First-principles data

rock-salt BaTe in Fm-3m, +1.5% biaxial strain in the (001) plane by DFT-PBEsol -> lowest ω$_{opt}$(Γ) (< 0 if imaginary) 85.25 cm⁻¹, average κ$_L$ at room temperature 6.317 W m-1 K-1, phonon thermal conductivity perpendicular to the c-axis at room temperature 5.765 W m-1 K-1, lattice thermal conductivity in the c direction at room temperature 7.420 W m-1 K-1, direction-averaged lattice contribution to the thermal conductivity at room temperature with every element isotopically pure 6.472 W m-1 K-1
Nb$_3$WO$_8$ in Pm$\bar{3}$m, +1.6% uniaxial strain along [111] by SevenNet-l3i5 (machine-learned potential) -> lowest ω$_{opt}$(Γ) (< 0 if imaginary) -199.0 cm⁻¹
L12 MnNi$_3$ by HISS (remark: doubtful: the run may have ended in a false, metastable or unconverged electronic or spin state) -> lowest ω$_{opt}$(Γ) (< 0 if imaginary) 210.5 cm⁻¹
LuRhAu2 in P4/mmm by HISS -> lowest ω$_{opt}$(Γ) (< 0 if imaginary) 97.21 cm⁻¹